First-principles data

r²SCAN+rVV10 run on Pa-3 PdAs2 (110)/Fm-3m Cu (110) interface, lattice match 2 finished: work of separation = 2.51 J m⁻², closest atomic contact across the interface = 2.38 Å, work function difference (PdAs2 minus Cu) = 0.161 eV
r²SCAN+rVV10 run on Pnma LaAsTe (100)/P-62m CaAgAs (10-10) interface finished: work of separation = 1.41 J m⁻², closest atomic contact across the interface = 2.45 Å, interface dipole barrier = -0.0239 eV
r²SCAN+rVV10 run on P6/mmm BaAg5 (0001)/P63/mmc Zr (0001) interface finished: work of separation = 2.62 J m⁻², closest atomic contact across the interface = 2.77 Å, work function difference (BaAg5 minus Zr) = -0.248 eV
r²SCAN+rVV10 run on Mo2C (101) with an AgMg (110) overlayer finished: work of separation = 2.51 J m⁻², W_adh (upper limit 2 × metal surface energy) = 2.18 J m⁻², equilibrium wetting angle θeq = 0 degrees, interfacial spacing d = 2.02 Å
r²SCAN+rVV10 run on Fm-3m Rh2P (100)/Fm-3m Co (100) interface finished: work of separation = 4.69 J m⁻², closest atomic contact across the interface = 2.48 Å, work function difference (Rh2P minus Co) = 0.199 eV
r²SCAN+rVV10 run on Fm-3m Cs2TeCl6 (110)/P42/nmc HfO2 (100) interface, lattice match 3 finished: work of separation = 0.402 J m⁻², closest atomic contact across the interface = 2.65 Å, interface dipole barrier = 0.120 eV
r²SCAN+rVV10 run on Fm-3m NbN (100)/I41/amd ScVO4 (110) interface (remark: this method failed a lab check: work of separation) finished: work of separation = 1.61 J m⁻²
r²SCAN+rVV10 run on Fm-3m Mg2Ge(110) on Imma Zn2SnO4(100) [spinel (110)] finished: work of separation = 2.13 J m⁻², closest atomic contact across the interface = 1.98 Å, interface dipole barrier = -0.894 eV
r²SCAN+rVV10 run on Fm-3m SnTe (111)/R3m InGaZnO4 (11-20) interface finished: work of separation = 0.669 J m⁻², closest atomic contact across the interface = 2.12 Å, interface dipole barrier = -0.0460 eV
r²SCAN+rVV10 run on Pm-3m ScPt (110)/P21/m MoTe2 (001) interface finished: work of separation = 1.18 J m⁻², closest atomic contact across the interface = 2.69 Å, work function difference (ScPt minus MoTe2) = -1.06 eV
r²SCAN+rVV10 run on P-3m1 PtSe2 (0001)/Cmcm HfSi2 (001) interface finished: work of separation = 0.771 J m⁻², closest atomic contact across the interface = 2.23 Å, work function difference (PtSe2 minus HfSi2) = 0.492 eV
r²SCAN+rVV10 run on Im-3m Ta (110)/P213 ZrOS (110) interface (remark: this method failed a lab check: work of separation) finished: work of separation = 2.53 J m⁻²
r²SCAN+rVV10 run on Pnma SrGd2O4 (001)/P-6m2 InSe (0001) interface finished: work of separation = 0.381 J m⁻², closest atomic contact across the interface = 2.94 Å, interface dipole barrier = -0.219 eV
r²SCAN+rVV10 run on Pa-3 MgTe2(110) on Pnma Sb2Se3(100) finished: work of separation = 0.305 J m⁻², closest atomic contact across the interface = 2.72 Å, interface dipole barrier = 0.310 eV
r²SCAN+rVV10 run on P-6m2 MoP (10-10)/Fm-3m TaN (100) interface finished: work of separation = 3.34 J m⁻², closest atomic contact across the interface = 2.48 Å, work function difference (MoP minus TaN) = 2.26 eV
r²SCAN+rVV10 run on P4/mmm MnPt (110)/Fm-3m Au (110) interface, lattice match 3 finished: work of separation = 2.96 J m⁻², closest atomic contact across the interface = 2.61 Å, work function difference (MnPt minus Au) = -0.599 eV
r²SCAN+rVV10 run on I4/mmm In (101)/P-3m1 SiTe2 (10-10) interface, lattice match 4 finished: work of separation = 0.663 J m⁻², closest atomic contact across the interface = 2.62 Å, work function difference (In minus SiTe2) = -1.28 eV
r²SCAN+rVV10 run on Im-3m Nb(110) on P21/m Nb2Se3(10-1), fit 2 finished: work of separation = 2.13 J m⁻², closest atomic contact across the interface = 2.54 Å, work function difference (Nb minus Nb2Se3) = -0.149 eV
r²SCAN+rVV10 run on TaC (001) with a Mo (110) overlayer finished: work of separation = 3.80 J m⁻², W_adh (upper limit 2 × metal surface energy) = 3.80 J m⁻², equilibrium wetting angle θeq = 82.6 degrees, interfacial spacing d = 1.64 Å
r²SCAN+rVV10 run on Imma BaAg2 (011)/P63/mmc Al5C3N (0001) interface (remark: this method failed a lab check: work of separation) finished: work of separation = 0.678 J m⁻²
r²SCAN+rVV10 run on P-3m1 SnS2 (0001)/F-43m GaN (110) interface, lattice match 2 finished: work of separation = 0.418 J m⁻², closest atomic contact across the interface = 2.72 Å, interface dipole barrier = -0.390 eV
r²SCAN+rVV10 run on P21/m HfTe3 (10-1)/R-3m SrCN2 (01-12) interface (remark: this method failed a lab check: work of separation) finished: work of separation = 0.497 J m⁻²
r²SCAN+rVV10 run on Fd-3m La2Zr2O7 (110)/I-42d CuInS2 (110) interface finished: work of separation = 0.730 J m⁻², closest atomic contact across the interface = 2.04 Å, interface dipole barrier = -1.48 eV
r²SCAN+rVV10 run on R-3m RbLuS2 (10-14)/P4mm BaTiO3 (210) interface finished: work of separation = 1.54 J m⁻², closest atomic contact across the interface = 2.18 Å, interface dipole barrier = -0.106 eV
r²SCAN+rVV10 run on Fm-3m PtSn2 (111)/Cmcm NbB (010) interface finished: work of separation = 2.66 J m⁻², closest atomic contact across the interface = 2.61 Å, work function difference (PtSn2 minus NbB) = 0.216 eV
r²SCAN+rVV10 run on P63/m Nb3S4 (10-10)/Fm-3m Au (110) interface finished: work of separation = 1.54 J m⁻², closest atomic contact across the interface = 2.52 Å, work function difference (Nb3S4 minus Au) = -1.43 eV
r²SCAN+rVV10 run on P63/mmc NiAs(10-11) on I41/a BaWO4(001) (remark: this method failed a lab check: work of separation) finished: work of separation = 0.846 J m⁻²
r²SCAN+rVV10 run on R-3m PtCoO2(0001) on Pm-3m Rb3AuO(110) (remark: this method failed a lab check: work of separation) finished: work of separation = 1.45 J m⁻²
r²SCAN+rVV10 run on Pm-3m SrMg(110) on P-3m1 Ta2C(01-11) finished: work of separation = 1.87 J m⁻², closest atomic contact across the interface = 2.26 Å, work function difference (SrMg minus Ta2C) = -1.62 eV
r²SCAN+rVV10 run on Fm-3m CaF2 (111)/P4mm PbTiO3 (100) interface, lattice match 2 finished: work of separation = 0.837 J m⁻², closest atomic contact across the interface = 2.01 Å, interface dipole barrier = -0.312 eV
r²SCAN+rVV10 run on Si-terminated La2SiO5 (010) with an Au (111) overlayer (remark: this method failed a lab check: a work of adhesion's change between two substrates) finished: work of separation = 0.680 J m⁻², W_adh (upper limit 2 × metal surface energy) = 0.682 J m⁻², equilibrium wetting angle θeq = 116 degrees
r²SCAN+rVV10 run on Fm-3m LaTe (100)/Fm-3m Cu (111) interface, lattice match 2 finished: work of separation = 1.63 J m⁻², closest atomic contact across the interface = 2.72 Å, work function difference (LaTe minus Cu) = -2.04 eV